Cu(111) surface carrying 9.1 adsorbed bromine atoms per nm², with no termination before adsorption, 0.66 nm² cell by r2SCAN+rVV10 (remark: a rebuilt layer, which a real surface needn't reach; from a provisional projection) -> average ICOHP of the intact Cu–Cu back bonds before surface modification, for a lifted surface Cu that binds 4 added Br -0.91 eV, post-modification mean ICOHP of intact back-bonds to Cu, for lifted surface Cu bonded to 4 added Br -0.64 eV